Simulation summary

* CaBi2ZrO6 [R3], at 3 GPa: r2SCAN meta-GGA static εr 38
* VSe [P63/mmc], +1% uniaxial strain along [0001]: r2SCAN meta-GGA (remark: not the ground state) lattice parameter a 3.779 Å, lattice parameter c 6.261 Å, mass per unit volume 5.572 g/cm^3, avg. NN distance rNN 2.685 Å, smallest first-neighbour distance of selenium 2.685 Å, longest Se–neighbour distance in the first coordination sphere 2.685 Å; vs measured: unstrained VSe (NiAs type, P63/mmc): a = 3.58, c = 5.977 Å
* delta′-niobium nitride, -0.5% biaxial strain in the (11-20) plane: HSE06 hybrid DFT DOS within ~0.2 eV of EF 0.128 states/eV per atom, strain energy 1.229 meV per atom, average in-plane stress (σxx + σyy)/2 (tensile > 0) -3.755 GPa
* Nb2W3Mo4 [P-3m1], +1% biaxial strain in the (0001) plane, other dimensions held: r2SCAN meta-GGA avg. NN distance rNN 2.744 Å, smallest first-neighbour distance of tungsten 2.737 Å, longest W–neighbour distance in the first coordination sphere 3.206 Å
* Pd10CdIn [C2/m]: r2SCAN meta-GGA ΔEf -0.3 eV atom⁻¹
* Sr2Ca2Mg2P2BiSb [Cm]: r2SCAN meta-GGA harmonic average of the effective mass of holes over crystal directions 0.414 m_0, largest normal-mode wavenumber at the simulation cell's Brillouin-zone center 304.1 cm^-1, mixing enthalpy with respect to Cmc21 SrCaMgPSb and Cmc21 SrCaMgPBi 0.727 meV per atom
* RbCsAuBi [Ama2]: HSE06 hybrid DFT (remark: without LO-TO splitting) highest optical phonon frequency at Γ 146 cm^-1
* VRuPtAu [Pmmm], -1.5% biaxial strain in the (100) plane: r2SCAN+D3(BJ)-ATM (remark: doubtful) V/N 15 A^3/atom